According to DFT (PBE), ZnSiO₃ in Ibam, No. 72 (remark: doubtful: it includes the strain energy of another functional's geometry) has an E_f of -2.2 eV/atom. Experiment gives ZnSiO3 (phase not stated) a formation enthalpy of -1262 kJ/mol.
At the DFT (PBE) level, ordered ZnS₀.₈Se₀.₂ in R3m, No. 160 shows an E_f of -0.8 eV/atom.